r2SCAN with HSE06 band edges gives La2Sn5 on Ge(111) (remark: this method failed its lab check) a ΦBn of 0.54 eV and a ΦBp of 0.11 eV. r2SCAN with HSE06 band edges predicts that ZrGe2 on InGaAs2(001) (remark: this method failed a lab check: a barrier's change between two contacts on one III–V crystal; this method failed a lab check: a barrier's change between two nitrides or other such compounds on Si or Ge) has a ΦBn of -0.11 eV and a ΦBp of 0.63 eV.